Calculated properties

TiO2 (110) [P4_2/mnm]/BaSnO3 (110) heterostructure, coincidence cell 2 by r²SCAN+rVV10 with HSE06 band edges -> valence band offset E_v(TiO2) − E_v(BaSnO3) 0.923 eV, conduction band offset E_c(TiO2) − E_c(BaSnO3) 1.71 eV
Pnma GdGaO3(001) on P-3m1 CaMg2Bi2(01-11), fit 2 by r²SCAN+rVV10 with HSE06 band edges (remark: 4f levels left out) -> valence band offset E_v(GdGaO3) − E_v(CaMg2Bi2) -4.30 eV, conduction band offset E_c(GdGaO3) − E_c(CaMg2Bi2) 0.953 eV
Pbam Bi2Al4O9(100) on C2/m Al2O3(100) by r²SCAN+rVV10 with HSE06 band edges -> valence band offset E_v(Bi2Al4O9) − E_v(Al2O3) 2.11 eV, conduction band offset E_c(Bi2Al4O9) − E_c(Al2O3) -0.667 eV
Bi2Ti4O11 (100)/NaH (100) heterostructure by r²SCAN+rVV10 with HSE06 band edges -> valence band offset E_v(Bi2Ti4O11) − E_v(NaH) -1.55 eV, conduction band offset E_c(Bi2Ti4O11) − E_c(NaH) -2.89 eV
CuAlSe2 (110)/ScPtSb (110) heterostructure by r²SCAN+rVV10 with HSE06 band edges -> valence band offset E_v(CuAlSe2) − E_v(ScPtSb) -1.30 eV, conduction band offset E_c(CuAlSe2) − E_c(ScPtSb) 0.232 eV
Nd2O2Te (103)/AlAs (110) heterostructure by r²SCAN+rVV10 with HSE06 band edges (remark: 4f levels left out) -> valence band offset E_v(Nd2O2Te) − E_v(AlAs) 0.134 eV, conduction band offset E_c(Nd2O2Te) − E_c(AlAs) 0.327 eV
F-43m ZnSe(100) on Fdd2 Sr3P4(110) by r²SCAN+rVV10 with HSE06 band edges -> valence band offset E_v(ZnSe) − E_v(Sr3P4) -0.0864 eV, conduction band offset E_c(ZnSe) − E_c(Sr3P4) 0.754 eV
InI (010)/WSe2 (0001) heterostructure by r²SCAN+rVV10 with HSE06 band edges -> valence band offset E_v(InI) − E_v(WSe2) 0.373 eV, conduction band offset E_c(InI) − E_c(WSe2) 0.374 eV
Pbcn MgTe2O5(010) on I-42m Zr3GeO8(101) by r²SCAN+rVV10 with HSE06 band edges -> valence band offset E_v(MgTe2O5) − E_v(Zr3GeO8) 1.06 eV, conduction band offset E_c(MgTe2O5) − E_c(Zr3GeO8) -1.38 eV
P-3m1 Cs2PtC2(11-20) on C2/c Nb2O5(111) by r²SCAN+rVV10 with HSE06 band edges -> valence band offset E_v(Cs2PtC2) − E_v(Nb2O5) 3.92 eV, conduction band offset E_c(Cs2PtC2) − E_c(Nb2O5) 1.33 eV
ScNbO4 (010)/ZnO (10-10) heterostructure by r²SCAN+rVV10 with HSE06 band edges -> valence band offset E_v(ScNbO4) − E_v(ZnO) -1.13 eV, conduction band offset E_c(ScNbO4) − E_c(ZnO) 1.49 eV
SnSe (010) [Cmcm]/SiB3 (010) heterostructure, coincidence cell 2 by r²SCAN+rVV10 with HSE06 band edges -> valence band offset E_v(SnSe) − E_v(SiB3) 0.962 eV, conduction band offset E_c(SnSe) − E_c(SiB3) -0.738 eV
ZnSe (110)/Si (110) heterostructure by r²SCAN+rVV10 with HSE06 band edges -> valence band offset E_v(ZnSe) − E_v(Si) -0.966 eV, conduction band offset E_c(ZnSe) − E_c(Si) 0.259 eV; vs experiment: the interface of Si with ZnSe: valence band offset = 1.25 eV (in size, amorphous Si on cleaved ZnSe, photoemission), conduction band offset = 0.22 eV (in size, amorphous Si on cleaved ZnSe, photoemission)
InSb (111)A/La4Ti3O12 (0001) heterostructure by r²SCAN+rVV10 with HSE06 band edges -> valence band offset E_v(InSb) − E_v(La4Ti3O12) 3.29 eV, conduction band offset E_c(InSb) − E_c(La4Ti3O12) -1.12 eV
SrMg2Bi2 (0001)/VFeSb (110) heterostructure by r²SCAN+rVV10 with HSE06 band edges -> valence band offset E_v(SrMg2Bi2) − E_v(VFeSb) 0.786 eV, conduction band offset E_c(SrMg2Bi2) − E_c(VFeSb) -0.0942 eV
BaS3 (100)/PtS (100) heterostructure, coincidence cell 3 by r²SCAN+rVV10 with HSE06 band edges -> valence band offset E_v(BaS3) − E_v(PtS) -1.04 eV, conduction band offset E_c(BaS3) − E_c(PtS) -0.155 eV